We ran B1WC on Zn4As5P3 (P1) and found that its onset of the high-absorption region (α ≥ 10/μm) is 2.640 eV, its 589 nm reflectivity is 30.16 %, its 589 nm refractive index is 3.437, its 589 nm extinction coefficient is 0.000, its 193 nm refractive index is 2.248 and its 193 nm extinction coefficient is 2.674.